Calculated properties

We ran optB86b-vdW on r2SCAN geometries on Pt impurity in TaC [Fm-3m, #225] (rich limits set by the pure elements or spontaneous vacancies, ignoring other compounds) (remark: the same calculation in r2SCAN missed its lab check) and found that its activation energy for C-vacancy-mediated diffusion at equilibrium under Ta-rich conditions, referenced to the most stable site is 3.24 eV and its equilibrium activation energy Q for diffusion via C vacancies in the C-rich limit, measured from its lowest-energy site is 3.98 eV.
We ran RPBE on r2SCAN geometries on Ag impurity in WC [P-6m2, #187] (rich limits set by the pure elements or spontaneous vacancies, ignoring other compounds) (remark: the same calculation in r2SCAN missed its lab check; this route is in doubt) and found that its activation energy for C-vacancy-mediated diffusion at equilibrium under W-rich conditions, referenced to the most stable site is 8.64 eV and its equilibrium activation energy Q for diffusion via C vacancies in the C-rich limit, measured from its lowest-energy site is 9.86 eV.
We ran DFT (r2SCAN) on dissolved Ni in TiC [Fm-3m] (rich limits set by the pure elements or spontaneous vacancies, ignoring other compounds) (remark: this method missed its lab check) and found that its activation energy for C-vacancy-mediated diffusion at equilibrium under Ti-rich conditions, referenced to the most stable site is 2.15 eV and its equilibrium activation energy Q for diffusion via C vacancies in the C-rich limit, measured from its lowest-energy site is 3.82 eV.